{"compound": "AlInAsSb (112̄0) surface", "space_group": "R3m", "system": "4.3 Å thick", "method": "HSEsol", "electron affinity [eV]": 3.53}
{"compound": "alpha-quartz silicon dioxide (0001) surface", "space_group": "P3₂21", "system": "5.5 Å thick", "method": "PBE+D3(BJ)", "electron affinity [eV]": 4.81, "measured": "SiO2 (phase not stated): electron affinity = 0.9 eV"}
{"compound": "Si3C2Ge", "space_group": "C2221", "system": "(110) surface, 4.5 Å film", "method": "HSE06@PBE", "remark": "doubtful: the step to a band edge, which was taken from another method's bands, may not hold here", "electron affinity [eV]": 4.20}
{"compound": "chalcopyrite ZGP (110) surface", "space_group": "I4̄2d", "system": "7.8 Å thick", "method": "PBE", "electron affinity [eV]": 4.62, "measured": "ZnGeP2 (I-42d): electron affinity = 3.5 eV"}
{"compound": "Al₄PAsSb₂ (010) surface", "space_group": "Cm", "system": "10.4 Å thick", "method": "HSE06", "electron affinity [eV]": 4.26}
{"compound": "Ga₂InSb₃ (100) surface", "space_group": "I4̄m2", "system": "4.4 Å thick", "method": "PBEsol", "electron affinity [eV]": 4.07}
{"compound": "CaGeSi (112̄0) surface", "space_group": "R3m", "system": "9.8 Å thick", "method": "PBE", "electron affinity [eV]": 3.13}
{"compound": "Al₂InN₃ (112̄0) surface", "space_group": "P3m1", "system": "4.9 Å thick", "method": "PBE+D3", "electron affinity [eV]": 4.12}